Simulation summary

At the rev-vdW-DF2//r2SCAN+rVV10 level, ZrCl$_{4}$ adsorbed on the clean anatase TiO$_{2}$(101) surface (coverage 0.86 per nm², intact) (remark: not checked against measurements) shows an adsorption energy (negative if bound) of -2.14 eV.
According to transition-state theory on r2SCAN+rVV10, bis(acetylacetonato)dicarbonylruthenium adsorbed on a full inhibitor layer of (dimethylamino)trimethylsilane (bound by SiMe3(NMe2) → SiC5H14N* + ½ H2; 1.9 per nm²), less one molecule per cell, on bare Ru(0001) slab (1.57 nm² cell, gas at 10 Pa) (remark: not checked against measurements; with estimated vibrations) has a common logarithm of the fraction of sites occupied by the intact molecule at equilibrium at 250 °C, disregarding reactions of 0.0.